Mg2PBr (#160) was studied in DFT (PBE), where its a equals 4.280 Å, its c-axis length equals 21.44 Å, its crystallographic density D_x equals 2.336 g/cm3, its ⟨d_NN⟩ equals 2.508 Å and its minimum nearest-neighbour distance equals 2.389 Å.
Pb4SnS5 (lead tin sulfide) (#71) was studied in r2SCAN meta-GGA, where its a equals 4.202 Å, its unit-cell edge length b equals 5.947 Å, its c-axis length equals 21.02 Å, its crystallographic density D_x equals 7.006 g/cm3, its ⟨d_NN⟩ equals 2.955 Å and its minimum nearest-neighbour distance equals 2.921 Å.